Q: What does r²SCAN give for Mg13Cu15Be5 [Cm]?
A: The formation energy is -0.1 eV/atom.

Task: estimate the r²SCAN result for CaSmAlGeO6 [Pc].
Answer: formation energy -3.1 eV/atom

Q: What does r²SCAN+rVV10 give for BaLa2Ga2Si3 [R-3m]?
A: The formation energy is -0.7 eV/atom.

Q: What does r²SCAN give for K2Cr2AsS3 [R-3m]?
A: The formation energy is -1.0 eV/atom.

Task: estimate the r²SCAN+U result for T′-La2CuO4 [I4/mmm].
Answer: formation energy -2.9 eV/atom

Task: estimate the r²SCAN+U result for CCTO (CaCu3Ti4O12).
Answer: formation energy -2.6 eV/atom

Task: estimate the r²SCAN result for Pb3Sb3O11 [Pn-3].
Answer: formation energy -1.4 eV/atom

Task: estimate the r²SCAN+rVV10 result for BiScO3 [C2/c].
Answer: formation energy -2.6 eV/atom

Q: What does r²SCAN+rVV10 give for Bi2Sn2O7 [P41212]?
A: The formation energy is -1.7 eV/atom.

Q: What does r²SCAN give for Li4GaAl3O8 [R-3m]?
A: The formation energy is -2.8 eV/atom.

Q: What does r²SCAN+rVV10 give for NbSe2 [Pm]?
A: The formation energy is -0.9 eV/atom.

Q: What does r²SCAN give for KGaSe2 [C2/c]?
A: The formation energy is -1.1 eV/atom.

Task: estimate the r²SCAN result for Ba4ZrO6 [R-3c].
Answer: formation energy -3.1 eV/atom

Q: What does r²SCAN give for Ir5Au2Ga5 [P4mm]?
A: The formation energy is -0.3 eV/atom.

Task: estimate the r²SCAN+rVV10 result for Mg2Ga4O2S5Cl2 [P-3m1].
Answer: formation energy -1.5 eV/atom

Q: What does r²SCAN+rVV10 give for HgBrCl [Pnma]?
A: The formation energy is -0.7 eV/atom.